Crystal  System  Method  Remark  Result
amorphous Ga-Zn oxide (Ga:Zn = 2:1)  O atom (of a hydroxyl; neighbours Ga at 1.90 Å (which has 4 O), Ga at 1.93 Å (4 O); H at 1.000 Å; 1.0 Å from the defect) at interstitial H (charge +1; as a hydroxyl; nearest metals Ga at 2.4 Å, Zn at 2.5 Å, Ga at 2.5 Å, Ga at 2.6 Å and Zn at 3.3 Å)  HSE06 on r2SCAN geometries  such values missed their lab check; a learned potential made the glass  ¹⁷O QCC (C_Q) 6.63 MHz; quadrupole asymmetry parameter η 0.40
short-circuited TiN(111)/Hf0.5Zr0.5O2(001)/TiN(111) capacitor with a polar Pca2_1 film and Ti-terminated electrodes  ordered alloy slab spanning 8 cation planes, NaCl-structure TiN constrained to the film's in-plane lattice, one domain, abrupt interfaces, 1/2 extra hydrogen per outermost cation at the top interface, P referenced to cubic fluorite and pointing away from that interface  r2SCAN+rVV10  the same calculation in HSE06 missed its lab check; the film became distorted at an interface  EC − EF at the interface that the polarisation points away from 1.00 eV; n-type Schottky barrier with polarisation pointing towards the interface 0.41 eV; p-type Schottky barrier with polarisation pointing away from the interface 3.57 eV; p-type Schottky barrier with polarisation pointing towards the interface 4.17 eV
In2O3 (amorphous)  O atom (bonded to 3 In; 3.26 Å from the defect) at interstitial H (charge -1; as H on metal; nearest metals In at 1.8 Å, In at 2.0 Å, In at 2.9 Å, In at 3.1 Å and In at 3.1 Å)  r2SCAN  not checked against measurements; a learned potential made the glass; usually not the lowest form at this charge; includes a lasting rearrangement of the glass; without the cell's charged background, about 0.2 eV higher per unit of positive charge; with the core hole its sign may differ  initial-state O 1s binding energy relative to the average for oxygen in the defect-free film -0.37 eV; O 1s binding energy shift in the initial-state approximation, relative to the same atom without the defect -0.01 eV
dimerized Si0.5Ge0.5(100)-(2×1) with all dimer atoms singly capped by hydrogen  etch step (*Ge)2GeH2 → the surface without it + GeH2(g) (GeH2 leaving; once the site has reacted with 1 H2), in-plane cell area of 1.22 nm²  HSE06-D3(BJ)//r2SCAN+rVV10  r2SCAN+rVV10 missed its lab check on desorption; one random arrangement of the alloy  reaction energy to separated products 4.17 eV
OH-terminated amorphous SiO2 (4.1 OH nm⁻²)  band of the bend of OH bonded to Si (the highest in wavenumber of 3 such; one mode per cell), simulation cell of 1.5 nm²  rev-vdW-DF2  not checked against measurements; one small patch, and a learned potential made the glass  per-cell infrared absorption intensity for light polarized normal to the surface 24 km/mol
gas-phase ligand-exchange reaction HfF4 + BBr3 → HfBrF3 + BBr2F  -  CCSD(T)//ωB97X-D3(BJ)  not checked against measurements  ΔHr(T = 298 K) -43.7 kJ mol⁻¹
Cl on N's site beside Cl on N's site in free-standing monolayer h-BN  -  r2SCAN+rVV10  -  equilibrium charge state at midgap 0.00 e
reaction Ru(tmm)(CO)3* → Ru(CH2C(CH)CH2)(CO)3* + H* on Ru(10-15) precovered with 8.9 NH per nm²  1.69 nm² cell, tmm: trimethylenemethane  RPBE//rev-vdW-DF2  the reactant is unbound in this method, so this means little  intrinsic activation energy of the surface step, from the adsorbed reactant 1.15 eV
reactant-side complex (gas-phase silylation, IrCl3 + SiH2Cl2 → Ir(SiHCl2)Cl2 + HCl)  spin triplet  ωB97M-V//ωB97X-D3(BJ)  not checked against measurements; strong spin-orbit coupling is left out  H_rel (298 K, separated reactants as zero) -94.3 kJ mol⁻¹
near-surface diffusion of atomic N into the W(100) slab  N coverage 1.2 atoms/nm², from the most stable surface site to the most stable subsurface site up to 2.15 Å deep  RPBE on rescaled rev-vdW-DF2 geometries  the same calculation in rev-vdW-DF2 missed its lab check  overall electronic energy barrier (w/o ZPVE) 4.50 eV
GaN  substitutional cadmium impurity at the gallium site complexed with a substitutional fluorine impurity at the nitrogen site, ground-state configuration in each charge state  DD-r2SCAN  not checked against measurements  lowest principal value of the defect elastic dipole, q = +1, Fermi energy at the valence-band maximum (expansion positive) 13.2 eV; elastic dipole tensor, middle principal component, q = +1, EF at VBM, positive if the defect expands the lattice 16.0 eV; P1 in the +1 charge state for EF = Ev (elastic dipole principal values ordered P1 ≥ P2 ≥ P3, positive for dilatation of the crystal) 17.3 eV
AlN  substitutional magnesium impurity at the aluminum site complexed with a substitutional magnesium impurity at the aluminum site, charge 0, spin 1, about Cs symmetry, nucleus: Al with 4 N at 1.86 to 1.90 Å, 1.87 Å from the atom with the most spin, mean of 2 alike  DD-PBE0 on HSE06 geometries  the isotropic part lacks core polarization  ²⁷Al Fermi contact coupling A_iso -13.4 MHz; b(²⁷Al) = (A∥ − A_iso)/2 0.45 MHz